Relaxed structures from a DFT study of a Si dangling bond (backed by three Si, a centre of the Pb family) near the interface of SiO2 on Si(001) (model 2)

They can include metastable forms and reference structures, such as a clean host or a free molecule. Learned potentials proposed many of the starting structures, and made any amorphous part.

A reaction's end (H6O84Si167), relaxed in r2SCAN:
257
Lattice="12.1738 0 0 0 12.1738 0 0.0833 -0.0539 29.9199" pbc="T T T"
H 12.12 8.181 0.05
Si 9.064 6.951 0.2
Si 7.027 10.75 0.537
Si 4.104 5.25 0.66
O 7.847 7.935 0.654
Si 0.929 0.411 0.815
O 8.6 5.576 0.919
O 3.86 6.801 1.05
H 3.521 1.232 1.11
Si 10.057 3.01 1.087
Si 11.16 7.757 1.084
O 2.039 11.424 1.137
Si 4.906 1.761 1.212
Si 0.02 4.098 1.213
Si 10.905 11.646 1.255
Si 7.312 8.842 1.933
O 2.98 9.101 1.877
Si 6.141 0.055 2.207
Si 8.728 4.593 2.224
Si 1.128 2.337 2.294
Si 4.731 3.76 2.363
Si 3.534 7.651 2.406
Si 2.507 10.565 2.448
Si 9.915 1.152 2.477
Si 12.049 6.069 2.456
Si 10.988 9.656 2.459
Si 6.733 4.273 3.527
Si 5.581 8.001 3.498
Si 7.923 0.662 3.63
Si 9.026 9.187 3.614
Si 4.347 11.497 3.609
Si 2.952 3.006 3.675
Si 1.79 6.677 3.697
Si 10.267 5.459 3.814
Si 0.631 10.222 3.822
Si 11.641 1.813 3.871
Si 6.121 6.126 4.888
Si 3.671 1.164 4.97
Si 7.301 2.478 4.984
Si 2.384 4.839 5.045
Si 9.631 7.349 5.038
Si 4.932 9.713 5.009
Si 8.485 10.993 5.01
Si 0.043 12.105 5.123
Si 10.964 3.656 5.152
Si 1.214 8.429 5.162
Si 5.48 1.829 6.345
Si 4.283 5.479 6.302
Si 1.888 0.562 6.413
Si 9.103 3.033 6.42
Si 7.847 6.703 6.396
Si 11.493 7.886 6.427
Si 3.096 9.092 6.397
Si 6.698 10.359 6.398
Si 10.328 11.537 6.396
Si 0.609 4.269 6.48
Si 6.089 0.01 7.733
Si 4.872 3.659 7.71
Si 3.673 7.271 7.741
Si 9.731 1.19 7.754
Si 1.242 2.397 7.766
Si 8.488 4.874 7.756
Si 12.134 6.086 7.812
Si 7.272 8.53 7.761
Si 10.927 9.726 7.776
Si 2.476 10.917 7.769
Si 7.915 0.58 9.104
Si 11.575 1.775 9.111
Si 3.06 3.035 9.112
Si 6.677 4.25 9.119
Si 10.305 5.462 9.145
Si 1.826 6.711 9.115
Si 5.46 7.916 9.128
Si 9.098 9.118 9.123
Si 0.612 10.328 9.108
Si 4.286 11.567 9.116
Si 3.657 1.197 10.486
Si 7.282 2.388 10.454
Si 10.928 3.599 10.451
Si 2.436 4.872 10.454
Si 6.094 6.1 10.474
Si 9.72 7.316 10.488
Si 1.215 8.53 10.499
Si 4.864 9.754 10.489
Si 8.516 10.944 10.491
Si 12.183 12.128 10.504
Si 9.106 2.955 11.806
Si 0.582 4.255 11.77
Si 4.269 5.484 11.815
Si 6.685 10.367 11.849
Si 1.847 0.558 11.867
Si 5.481 1.785 11.852
Si 7.906 6.73 11.852
Si 11.538 7.938 11.853
Si 3.035 9.175 11.857
Si 10.354 11.496 11.869
Si 1.209 2.438 13.11
Si 8.506 4.822 13.088
Si 12.121 6.07 13.128
Si 3.68 7.334 13.147
Si 9.701 1.131 13.202
Si 4.901 3.645 13.156
Si 7.348 8.6 13.225
Si 10.978 9.719 13.327
Si 2.402 10.923 13.339
Si 6.011 12.13 13.268
Si 3.049 3.053 14.449
Si 1.794 6.736 14.389
Si 11.591 1.76 14.455
Si 6.731 4.278 14.514
Si 10.278 5.416 14.468
Si 5.512 7.965 14.515
Si 7.865 0.484 14.594
Si 9.137 9.156 14.711
Si 4.237 11.484 14.744
Si 0.585 10.345 14.784
Si 2.541 4.97 15.685
Si 3.254 1.177 15.844
Si 7.509 2.466 15.796
Si 11.029 3.596 15.764
Si 6.355 6.205 15.815
Si 9.409 7.1 15.876
Si 1.151 8.343 15.989
Si 12.213 0.155 16.051
Si 4.845 9.567 16.132
Si 8.504 10.977 16.175
O 7.87 6.644 16.438
H 4.543 1.82 16.639
Si 0.649 4.447 16.976
Si 4.232 6.007 17.018
Si 11.489 7.257 17.148
Si 9.429 2.604 17.173
Si 10.138 0.268 17.258
Si 3.208 8.202 17.302
Si 5.911 2.129 17.387
Si 1.802 0.661 17.56
O 12.14 5.825 17.598
Si 6.747 9.951 17.553
O 5.568 3.441 18.24
O 6.096 0.853 18.311
Si 1.52 2.878 18.443
O 9.11 3.394 18.604
O 11.309 8.021 18.564
Si 4.311 4.392 18.704
O 3.028 3.421 18.865
O 3.023 8.487 18.913
Si 6.056 11.587 19.061
O 9.913 10.15 19.155
Si 7.247 8.372 19.369
Si 10.507 11.635 19.419
O 6.231 7.088 19.498
O 8.806 7.852 19.47
Si 10.229 8.633 19.571
O 4.557 11.394 19.639
O 0.618 2.939 19.807
O 12.071 11.636 19.888
O 4.734 4.975 20.149
Si 8.936 3.212 20.211
O 7.094 11.678 20.305
O 7.943 1.965 20.474
Si 2.941 8.344 20.525
H 6.984 9.182 20.581
O 9.674 0.035 20.692
Si 5.349 6.371 20.682
O 2.341 0.06 20.817
O 10.377 2.893 20.853
Si 8.155 0.467 21.048
O 8.272 4.484 20.971
O 1.442 7.918 20.956
O 10.966 8.677 21
Si 3.659 11.298 20.976
O 4.092 7.323 21.065
Si 11.954 2.758 21.162
O 3.223 9.769 21.207
Si 0.766 12.102 21.187
Si 12.194 7.915 21.734
O 0.163 1.309 21.763
O 11.711 6.377 21.803
O 6.316 5.969 21.926
O 4.565 11.729 22.236
O 0.129 3.852 22.283
Si 7.357 4.77 22.294
O 0.686 10.985 22.328
H 7.96 0.396 22.498
O 6.606 3.392 22.731
Si 12.015 5.285 22.94
O 0.122 8.629 23.195
O 8.254 5.213 23.573
Si 12.233 10.206 23.577
O 1.157 5.789 23.709
Si 4.597 0.017 23.777
O 4.961 1.584 23.762
O 10.719 10.749 23.791
O 10.822 5.294 24.014
Si 6.123 2.64 24.088
O 3.14 11.917 24.427
Si 9.432 4.783 24.607
O 5.711 11.41 24.634
O 9.555 3.169 24.721
O 7.336 1.845 24.827
O 8.207 10.645 24.763
O 5.605 6.366 24.947
O 6.321 8.888 24.949
O 0.963 10.487 24.899
O 3.243 5.208 25.001
Si 9.729 11.094 25.023
O 5.515 3.759 25.07
O 9.672 0.535 25.235
Si 1.66 5.402 25.18
Si 6.729 10.398 25.348
Si 8.84 1.912 25.439
Si 4.751 5.102 25.488
Si 2.391 10.978 25.501
O 0.979 3.978 25.6
Si 6.05 7.608 25.879
O 3.322 9.71 25.883
O 9.204 5.453 26.067
O 1.295 6.62 26.19
O 10.302 10.174 26.221
O 2.921 2.457 26.545
O 7.385 7.248 26.714
O 0.458 1.554 26.807
Si 1.384 2.909 26.757
O 4.863 7.909 26.935
O 2.16 11.754 26.898
O 8.771 2.235 27.019
O 6.679 10.539 26.98
O 4.734 5.161 27.106
H 3.63 2.648 27.169
Si 8.281 6.024 27.267
Si 3.735 8.998 27.287
O 12.022 8.501 27.488
Si 1.097 7.431 27.581
Si 11.129 9.872 27.565
Si 0.903 0.232 27.669
O 7.307 4.815 27.757
O 12.004 11.211 27.844
O 2.429 8.297 27.929
O 5.433 2.918 28.072
O 1.148 3.689 28.137
Si 5.771 4.511 28.145
O 5.506 0.296 28.259
O 4.421 10.056 28.32
Si 5.836 10.869 28.355
O 9.28 0.151 28.489
Si 8.875 1.72 28.531
O 9.155 6.592 28.513
O 0.918 6.277 28.723
O 10.007 9.784 28.757
Si 5.863 1.676 29.036
O 1.264 0.75 29.165
O 7.456 1.822 29.294
Si 1.309 4.786 29.29
O 9.878 2.646 29.396
O 5.488 5.127 29.603
Si 9.392 11.092 29.577
O 2.879 4.721 29.747

A reaction's end (H6O84Si167), relaxed in r2SCAN:
257
Lattice="12.1738 0 0 0 12.1738 0 0.0833 -0.0539 29.9199" pbc="T T T"
H 12.119 8.179 0.052
Si 9.065 6.95 0.211
Si 7.025 10.747 0.534
Si 4.102 5.245 0.666
O 7.848 7.935 0.661
Si 0.934 0.407 0.812
O 8.6 5.577 0.932
H 3.525 1.229 1.116
Si 10.059 3.007 1.087
O 3.859 6.797 1.054
Si 11.162 7.754 1.089
O 2.043 11.42 1.138
Si 4.91 1.758 1.216
Si 0.022 4.094 1.214
Si 10.909 11.642 1.254
Si 7.313 8.844 1.937
O 2.985 9.098 1.881
Si 6.146 0.051 2.207
Si 8.733 4.587 2.23
Si 1.133 2.332 2.292
Si 4.735 3.756 2.367
Si 3.538 7.648 2.41
Si 2.512 10.562 2.449
Si 9.921 1.148 2.478
Si 12.054 6.065 2.458
Si 10.993 9.654 2.461
Si 6.737 4.268 3.53
Si 5.586 7.997 3.501
Si 7.929 0.657 3.628
Si 9.031 9.185 3.615
Si 4.353 11.493 3.609
Si 2.956 3 3.676
Si 1.795 6.672 3.7
Si 10.275 5.453 3.817
Si 0.636 10.219 3.823
Si 11.648 1.808 3.869
Si 6.13 6.122 4.89
Si 3.678 1.159 4.971
Si 7.308 2.471 4.983
Si 2.392 4.834 5.045
Si 9.64 7.345 5.037
Si 4.938 9.71 5.01
Si 8.492 10.99 5.011
Si 0.05 12.102 5.124
Si 10.974 3.65 5.153
Si 1.222 8.426 5.164
Si 5.488 1.824 6.345
Si 4.293 5.474 6.302
Si 1.896 0.557 6.413
Si 9.113 3.024 6.416
Si 7.859 6.696 6.396
Si 11.501 7.882 6.427
Si 3.105 9.088 6.398
Si 6.704 10.357 6.398
Si 10.336 11.533 6.396
Si 0.62 4.264 6.48
Si 6.096 0.007 7.735
Si 4.884 3.655 7.711
Si 3.686 7.266 7.739
Si 9.74 1.185 7.755
Si 1.254 2.392 7.766
Si 8.5 4.862 7.752
Si 12.144 6.082 7.809
Si 7.285 8.526 7.756
Si 10.938 9.723 7.776
Si 2.487 10.914 7.769
Si 7.923 0.579 9.106
Si 11.587 1.77 9.109
Si 3.072 3.031 9.111
Si 6.692 4.243 9.119
Si 10.319 5.444 9.139
Si 1.837 6.705 9.111
Si 5.477 7.91 9.121
Si 9.108 9.115 9.12
Si 0.625 10.325 9.106
Si 4.294 11.567 9.12
Si 3.672 1.2 10.493
Si 7.289 2.383 10.46
Si 10.947 3.587 10.456
Si 2.447 4.868 10.45
Si 6.111 6.096 10.468
Si 9.721 7.297 10.469
Si 1.233 8.527 10.494
Si 4.889 9.749 10.48
Si 8.523 10.941 10.489
Si 12.2 12.127 10.502
Si 9.119 2.952 11.806
Si 0.607 4.232 11.778
Si 4.285 5.476 11.801
Si 11.547 7.901 11.819
Si 3.066 9.164 11.846
Si 1.856 0.569 11.872
Si 5.49 1.787 11.868
Si 7.919 6.725 11.852
Si 6.697 10.372 11.854
Si 10.367 11.502 11.858
Si 8.508 4.816 13.089
Si 12.131 6.05 13.119
Si 3.706 7.321 13.136
Si 9.703 1.125 13.205
Si 1.259 2.442 13.153
Si 4.9 3.656 13.162
Si 7.361 8.602 13.223
Si 10.949 9.678 13.269
Si 2.494 10.945 13.314
Si 6.028 12.13 13.284
Si 11.573 1.83 14.435
Si 1.829 6.675 14.361
Si 3.099 3.022 14.51
Si 6.737 4.268 14.512
Si 10.279 5.428 14.46
Si 5.527 7.958 14.514
Si 7.873 0.526 14.608
Si 0.692 10.095 14.582
Si 9.144 9.173 14.72
Si 4.264 11.525 14.793
H 0.201 11.214 15.617
Si 2.542 4.943 15.715
Si 7.371 2.452 15.849
Si 10.963 3.621 15.807
Si 6.36 6.195 15.81
Si 9.409 7.109 15.866
Si 3.585 1.287 16.017
Si 1.201 8.262 15.969
Si 4.875 9.571 16.118
Si 8.515 11.012 16.176
Si 12.151 0.605 16.317
O 7.878 6.644 16.428
Si 0.61 4.472 17.007
Si 4.238 6.013 17.029
Si 11.488 7.287 17.124
Si 5.529 1.975 17.185
Si 9.297 2.666 17.209
Si 3.249 8.205 17.291
Si 10.039 0.367 17.364
Si 6.766 9.96 17.549
Si 1.886 0.821 17.593
O 12.121 5.866 17.628
O 5.312 3.317 18.085
O 6.015 0.833 18.229
Si 1.481 2.973 18.537
O 11.344 8.166 18.476
O 9.084 3.465 18.649
Si 4.28 4.395 18.71
O 3.001 8.507 18.889
Si 6.008 11.606 19.018
O 2.893 3.635 19.064
O 9.853 10.187 19.21
Si 7.311 8.392 19.349
O 8.862 7.832 19.39
O 6.274 7.133 19.508
Si 10.25 8.666 19.534
Si 10.43 11.675 19.496
O 4.515 11.359 19.609
O 0.487 2.95 19.825
O 12.004 11.663 19.923
O 4.915 4.934 20.097
Si 8.889 3.233 20.246
O 7.031 11.715 20.275
O 7.877 1.996 20.47
Si 2.941 8.318 20.499
H 7.123 9.211 20.568
Si 5.395 6.368 20.657
O 2.312 0.02 20.805
O 9.594 0.049 20.776
O 10.303 2.861 20.925
O 1.447 7.889 20.942
O 8.255 4.513 21.014
O 4.078 7.26 20.992
O 10.99 8.659 20.959
Si 3.639 11.267 20.961
Si 8.06 0.501 21.059
Si 11.885 2.746 21.211
O 3.237 9.729 21.21
Si 0.743 12.099 21.2
Si 12.199 7.897 21.718
O 0.158 1.307 21.796
O 11.704 6.364 21.8
O 6.315 6.012 21.952
O 4.543 11.724 22.215
O 0.076 3.837 22.327
Si 7.335 4.799 22.33
O 0.675 10.974 22.333
H 7.811 0.435 22.501
O 6.577 3.422 22.757
Si 11.993 5.286 22.956
O 0.115 8.614 23.179
O 8.231 5.23 23.615
Si 12.225 10.187 23.576
O 1.147 5.782 23.712
Si 4.588 0.005 23.759
O 4.961 1.571 23.754
O 10.713 10.729 23.796
O 10.804 5.326 24.033
Si 6.106 2.639 24.099
O 3.133 11.905 24.416
Si 9.423 4.79 24.628
O 5.702 11.389 24.609
O 9.553 3.174 24.722
O 7.329 1.853 24.832
O 8.201 10.639 24.761
O 6.32 8.873 24.95
O 0.961 10.462 24.896
O 3.233 5.218 25.013
O 5.608 6.346 24.963
Si 9.721 11.091 25.022
O 5.481 3.735 25.097
O 9.664 0.534 25.222
Si 1.648 5.401 25.184
Si 6.721 10.388 25.338
Si 8.836 1.914 25.435
Si 4.738 5.093 25.505
Si 2.387 10.967 25.493
O 0.971 3.974 25.603
Si 6.049 7.597 25.884
O 3.325 9.705 25.88
O 9.207 5.444 26.095
O 1.276 6.618 26.192
O 10.292 10.179 26.229
O 2.915 2.457 26.545
O 7.384 7.244 26.725
O 0.453 1.551 26.811
Si 1.378 2.907 26.759
O 4.861 7.904 26.937
O 2.153 11.748 26.887
O 8.775 2.23 27.017
O 6.665 10.54 26.97
O 4.721 5.159 27.122
H 3.625 2.641 27.169
Si 8.276 6.021 27.283
Si 3.733 8.994 27.286
O 12.015 8.5 27.492
Si 1.09 7.429 27.583
Si 11.124 9.871 27.568
Si 0.902 0.227 27.667
O 7.299 4.812 27.767
O 12.002 11.208 27.848
O 2.424 8.295 27.925
O 5.426 2.915 28.078
O 1.143 3.688 28.14
Si 5.764 4.507 28.154
O 5.501 0.292 28.262
O 4.416 10.052 28.32
Si 5.831 10.866 28.35
O 9.281 0.148 28.492
Si 8.876 1.718 28.53
O 9.152 6.589 28.526
O 0.919 6.276 28.728
O 10.004 9.781 28.763
Si 5.862 1.672 29.038
O 1.271 0.741 29.163
O 7.456 1.819 29.291
Si 1.309 4.784 29.292
O 9.877 2.644 29.397
O 5.489 5.121 29.615
Si 9.391 11.091 29.581
O 2.879 4.716 29.75

A reaction's end (H6O84Si167), relaxed in r2SCAN:
257
Lattice="12.1738 0 0 0 12.1738 0 0.0833 -0.0539 29.9199" pbc="T T T"
H 12.122 8.179 0.05
Si 9.067 6.953 0.209
Si 7.027 10.75 0.533
Si 4.103 5.247 0.665
O 7.85 7.939 0.657
Si 0.934 0.409 0.811
O 8.598 5.582 0.932
H 3.525 1.23 1.117
Si 10.058 3.01 1.084
O 3.861 6.8 1.051
Si 11.164 7.756 1.087
O 2.044 11.423 1.136
Si 4.91 1.76 1.216
Si 0.022 4.097 1.211
Si 10.909 11.644 1.253
Si 7.314 8.845 1.935
O 2.984 9.099 1.879
Si 6.146 0.053 2.207
Si 8.732 4.589 2.228
Si 1.132 2.335 2.291
Si 4.734 3.758 2.367
Si 3.539 7.65 2.408
Si 2.512 10.564 2.448
Si 9.92 1.151 2.475
Si 12.053 6.067 2.457
Si 10.993 9.656 2.459
Si 6.737 4.269 3.53
Si 5.586 7.999 3.499
Si 7.929 0.66 3.629
Si 9.031 9.187 3.614
Si 4.353 11.495 3.609
Si 2.955 3.002 3.675
Si 1.795 6.672 3.696
Si 10.273 5.456 3.816
Si 0.636 10.221 3.821
Si 11.646 1.811 3.868
Si 6.128 6.124 4.889
Si 3.677 1.16 4.97
Si 7.308 2.475 4.986
Si 2.39 4.835 5.044
Si 9.638 7.348 5.037
Si 4.938 9.711 5.01
Si 8.492 10.992 5.01
Si 0.049 12.104 5.122
Si 10.972 3.653 5.152
Si 1.223 8.427 5.159
Si 5.487 1.825 6.345
Si 4.289 5.475 6.3
Si 1.894 0.558 6.412
Si 9.113 3.031 6.421
Si 7.855 6.7 6.396
Si 11.503 7.882 6.422
Si 3.102 9.089 6.396
Si 6.706 10.357 6.397
Si 10.337 11.536 6.396
Si 0.617 4.266 6.48
Si 6.098 0.007 7.733
Si 4.88 3.656 7.708
Si 3.679 7.266 7.738
Si 9.742 1.189 7.755
Si 1.249 2.393 7.765
Si 8.499 4.872 7.758
Si 12.142 6.085 7.81
Si 7.282 8.528 7.759
Si 10.943 9.722 7.77
Si 2.481 10.914 7.769
Si 7.925 0.577 9.103
Si 11.586 1.774 9.116
Si 3.066 3.033 9.108
Si 6.686 4.246 9.116
Si 10.318 5.459 9.148
Si 1.832 6.708 9.114
Si 5.467 7.912 9.12
Si 9.118 9.108 9.112
Si 0.62 10.328 9.111
Si 4.293 11.564 9.113
Si 2.438 4.867 10.449
Si 3.666 1.196 10.482
Si 7.292 2.385 10.454
Si 10.938 3.597 10.456
Si 6.103 6.098 10.467
Si 9.734 7.313 10.49
Si 1.221 8.527 10.5
Si 4.87 9.748 10.483
Si 8.548 10.935 10.473
Si 12.193 12.128 10.512
Si 5.485 1.782 11.848
Si 9.114 2.954 11.808
Si 0.593 4.251 11.779
Si 4.276 5.476 11.799
Si 7.918 6.717 11.847
Si 6.722 10.334 11.809
Si 1.86 0.57 11.871
Si 11.548 7.941 11.864
Si 3.042 9.169 11.859
Si 10.363 11.5 11.879
Si 1.218 2.439 13.13
Si 8.509 4.815 13.092
Si 12.123 6.067 13.134
Si 3.679 7.315 13.14
Si 9.707 1.137 13.211
Si 4.918 3.652 13.152
Si 7.364 8.584 13.216
Si 6.09 12.106 13.212
Si 10.992 9.728 13.34
Si 2.392 10.926 13.34
Si 3.062 3.084 14.437
Si 1.793 6.741 14.395
Si 11.587 1.784 14.464
Si 6.745 4.25 14.52
Si 10.277 5.414 14.472
Si 5.528 7.913 14.491
Si 7.871 0.505 14.611
Si 4.368 11.245 14.602
Si 9.141 9.158 14.709
Si 0.589 10.377 14.817
H 4.16 0.341 15.532
Si 2.529 4.976 15.7
Si 10.977 3.593 15.79
Si 6.357 6.173 15.82
Si 7.367 2.43 15.858
Si 9.404 7.102 15.871
Si 1.156 8.355 15.986
Si 12.204 0.206 16.075
Si 4.887 9.479 16.142
Si 3.422 1.663 16.239
Si 8.503 10.976 16.167
O 7.868 6.639 16.433
Si 0.613 4.457 16.995
Si 4.229 5.998 17.041
Si 11.484 7.284 17.136
Si 9.337 2.601 17.18
Si 10.117 0.277 17.255
Si 5.542 2.085 17.265
Si 3.2 8.181 17.312
Si 1.794 0.766 17.584
O 12.122 5.852 17.599
Si 6.763 9.947 17.551
O 5.922 0.817 18.191
O 5.46 3.391 18.238
Si 1.482 2.946 18.517
O 11.322 8.09 18.53
O 9.108 3.398 18.623
Si 4.293 4.405 18.752
O 3.019 8.493 18.917
O 2.942 3.547 19.005
Si 5.978 11.599 18.997
O 9.864 10.158 19.192
O 8.827 7.828 19.439
Si 7.279 8.389 19.372
Si 10.463 11.647 19.42
O 6.236 7.133 19.523
Si 10.23 8.64 19.562
O 4.507 11.331 19.622
O 0.519 2.99 19.833
O 12.027 11.639 19.891
Si 8.892 3.229 20.225
O 4.799 4.988 20.169
O 7.034 11.729 20.223
O 7.874 2.003 20.477
Si 2.928 8.336 20.53
H 7.071 9.218 20.581
O 9.613 0.075 20.666
Si 5.367 6.399 20.702
O 2.312 0.052 20.813
O 10.309 2.893 20.917
O 1.432 7.884 20.947
Si 8.083 0.491 21.009
O 8.241 4.517 20.971
O 10.968 8.659 20.989
Si 3.626 11.281 20.971
O 4.086 7.327 21.07
Si 11.889 2.76 21.2
O 3.178 9.759 21.23
Si 0.737 12.101 21.181
Si 12.189 7.896 21.732
O 0.132 1.305 21.763
O 11.697 6.362 21.815
O 6.324 6.019 21.96
O 4.546 11.729 22.216
O 0.082 3.832 22.337
Si 7.35 4.801 22.309
O 0.664 10.982 22.32
H 7.871 0.375 22.454
O 6.591 3.428 22.747
Si 12.003 5.283 22.965
O 0.121 8.62 23.188
O 8.266 5.226 23.581
Si 12.226 10.197 23.571
O 4.969 1.579 23.746
O 1.163 5.783 23.707
Si 4.593 0.014 23.759
O 10.712 10.736 23.792
Si 6.119 2.644 24.088
O 10.828 5.323 24.058
O 3.139 11.919 24.419
Si 9.434 4.792 24.623
O 5.705 11.396 24.61
O 9.56 3.176 24.726
O 7.34 1.851 24.817
O 8.203 10.647 24.761
O 0.964 10.481 24.888
O 3.249 5.22 25.007
O 5.625 6.348 24.962
O 6.326 8.878 24.95
Si 9.725 11.094 25.021
O 5.499 3.74 25.091
O 9.672 0.537 25.226
Si 1.664 5.403 25.18
Si 6.724 10.395 25.338
Si 8.841 1.915 25.433
Si 4.753 5.096 25.5
Si 2.39 10.977 25.49
O 0.987 3.976 25.6
Si 6.053 7.603 25.885
O 3.323 9.711 25.875
O 9.195 5.452 26.084
O 1.289 6.619 26.188
O 10.296 10.178 26.224
O 2.923 2.452 26.553
O 7.382 7.254 26.736
O 0.459 1.554 26.808
Si 1.387 2.908 26.758
O 4.856 7.906 26.928
O 2.157 11.751 26.888
O 8.768 2.23 27.015
O 6.668 10.545 26.97
O 4.729 5.159 27.118
H 3.633 2.649 27.173
Si 8.276 6.026 27.282
Si 3.732 8.998 27.28
O 12.017 8.5 27.486
Si 1.093 7.431 27.578
Si 11.127 9.872 27.564
Si 0.904 0.229 27.665
O 7.304 4.815 27.77
O 12.005 11.209 27.844
O 2.424 8.301 27.923
O 5.43 2.917 28.079
O 1.146 3.69 28.137
Si 5.769 4.509 28.154
O 5.499 0.295 28.262
O 4.418 10.053 28.316
Si 5.831 10.868 28.349
O 9.283 0.15 28.489
Si 8.874 1.719 28.528
O 9.158 6.589 28.524
O 0.921 6.279 28.724
O 10.007 9.783 28.76
Si 5.862 1.673 29.039
O 1.269 0.744 29.162
O 7.456 1.816 29.293
Si 1.31 4.787 29.289
O 9.876 2.647 29.393
O 5.49 5.123 29.614
Si 9.393 11.092 29.577
O 2.879 4.719 29.75
